When the (110) surface of Sc2NiAl (P4/mmm) (6.8 Å film) is calculated with GGA-PBEsol, the surface energy γ is 1.5 J m-2.
We ran PET-OMat-S (machine-learned potential) on the (110) facet of Ca2AuN (Cmcm, no. 63) (3.4 Å film) and found that its surface energy γ is 0.7 J m-2.